Simulation summary

β-Si3N4 (space group P63/m), Mg on Si's site next to a vacancy of N, charge +1, Cs symmetry by HSE06 at r²SCAN's lattice => mean separation of the defect's magnesium atom from 3 neighbouring nitrogen atoms 1.908 Å